Simulation summary

Q: What does DFT-PBEsol give for a neutral Gd vacancy in Gd3Cu3Sb4 in I-43d (40-atom cell) (remark: doubtful)?
A: The net spin moment of the cell is 75.55 μB and the largest spin moment on one atom is 6.936 μB.